Computed values

Within HSE06, a Nb atom occupying a Si lattice site (Nb_Si) in alpha-quartz SiO₂ (charge -1, spin 1, about C2 symmetry, nucleus: O with 2 Si at 1.60 to 1.63 Å, 3.52 Å from the atom with the most spin, mean of 2 alike) is found to have a principal component of A(¹⁷O) with the smallest absolute value of -2.53 MHz, a ¹⁷O principal hyperfine coupling constant (middle by magnitude) of -2.69 MHz, a largest-magnitude principal value of the ¹⁷O hyperfine tensor of -3.63 MHz and a core correction A1c to the ¹⁷O Fermi-contact hyperfine coupling of 0.10 MHz.
Within HSE06, an Al atom occupying a Ti lattice site (Al_Ti) in rutile (TiO₂) (charge +1, spin 1, about Cs symmetry, nucleus: O with 2 Ti at 1.90 to 2.01 Å and 1 Al at 1.91 Å, 2.68 Å from the atom with the most spin) is found to have a principal component of A(¹⁷O) with the smallest absolute value of -2.02 MHz, a ¹⁷O principal hyperfine coupling constant (middle by magnitude) of -7.49 MHz, a largest-magnitude principal value of the ¹⁷O hyperfine tensor of -9.31 MHz and a core correction A1c to the ¹⁷O Fermi-contact hyperfine coupling of 3.29 MHz.
A defect pair of interstitial H and interstitial H (Hᵢ–Hᵢ) in HfO₂ in Pca2₁ (charge +1, spin 1/2, about C1 symmetry, nucleus: O with 4 Hf at 2.12 to 2.21 Å, 2.55 Å from the atom with the most spin) was studied in HSE06 (remark: this charge is never the stable one; the electron may be partly the host's own), where its principal component of A(¹⁷O) with the smallest absolute value equals -11.0 MHz, its ¹⁷O principal hyperfine coupling constant (middle by magnitude) equals -11.0 MHz, its largest-magnitude principal value of the ¹⁷O hyperfine tensor equals -23.4 MHz and its core correction A1c to the ¹⁷O Fermi-contact hyperfine coupling equals 2.53 MHz.
C on Al's site next to a vacancy of Al in α-Al2O3 in R-3c (charge +1, spin 3/2, about C1 symmetry, nucleus: O with 3 Al at 1.87 to 1.98 Å, with the most spin) was studied in HSE06 (remark: a state with opposed spins is lower; the ground state is unsure), where its principal component of A(¹⁷O) with the smallest absolute value equals 23.0 MHz, its ¹⁷O principal hyperfine coupling constant (middle by magnitude) equals 23.1 MHz, its largest-magnitude principal value of the ¹⁷O hyperfine tensor equals -98.8 MHz and its core correction A1c to the ¹⁷O Fermi-contact hyperfine coupling equals 34.1 MHz.
Within HSE06, interstitial N (Nᵢ) in monoclinic ZrO₂ (charge -2, spin 1/2, about C1 symmetry, nucleus: O with 4 Zr at 2.11 to 2.27 Å, 2.67 Å from the atom with the most spin) (remark: this charge is never the stable one) is found to have a principal component of A(¹⁷O) with the smallest absolute value of -8.08 MHz, a ¹⁷O principal hyperfine coupling constant (middle by magnitude) of -8.21 MHz, a largest-magnitude principal value of the ¹⁷O hyperfine tensor of -15.3 MHz and a core correction A1c to the ¹⁷O Fermi-contact hyperfine coupling of 1.59 MHz.
A Ga atom occupying a Hf lattice site (Ga_Hf) in HfZrO₄ in Pc (polar orthorhombic phase, Hf and Zr in alternate (001) planes, charge -2, spin 1/2, about C1 symmetry, nucleus: O with 1 Ga at 1.96 Å, 1 Hf at 2.07 Å and 1 Zr at 2.09 Å, 1.96 Å from the atom with the most spin) was studied in HSE06 (remark: this charge is never the stable one), where its principal component of A(¹⁷O) with the smallest absolute value equals -83.4 MHz, its ¹⁷O principal hyperfine coupling constant (middle by magnitude) equals -83.8 MHz, its largest-magnitude principal value of the ¹⁷O hyperfine tensor equals -112 MHz and its core correction A1c to the ¹⁷O Fermi-contact hyperfine coupling equals 6.30 MHz.
Within HSE06, a vacant Si site (Va_Si) in hafnon (HfSiO₄) (charge +1, spin 3/2, about Cs symmetry, nucleus: O with 1 O at 1.31 Å and 2 Hf at 2.15 to 2.79 Å, 5.59 Å from the atom with the most spin) (remark: this charge is never the stable one; a lower, rearranged state exists; the state is in doubt; the ground state is unsure) is found to have a principal component of A(¹⁷O) with the smallest absolute value of 13.0 MHz, a ¹⁷O principal hyperfine coupling constant (middle by magnitude) of 15.1 MHz, a largest-magnitude principal value of the ¹⁷O hyperfine tensor of -68.8 MHz and a core correction A1c to the ¹⁷O Fermi-contact hyperfine coupling of 22.9 MHz.
Within HSE06, a Pt atom occupying a Zn lattice site (Pt_Zn) in wurtzite ZnO in P6₃mc (charge +2, spin 1, about C3v symmetry, nucleus: O with 4 Zn at 1.94 to 1.98 Å, 4.97 Å from the atom with the most spin, mean of 6 alike) (remark: the ground state is unsure) is found to have a principal component of A(¹⁷O) with the smallest absolute value of -0.63 MHz, a ¹⁷O principal hyperfine coupling constant (middle by magnitude) of -0.64 MHz, a largest-magnitude principal value of the ¹⁷O hyperfine tensor of -3.11 MHz and a core correction A1c to the ¹⁷O Fermi-contact hyperfine coupling of 0.62 MHz.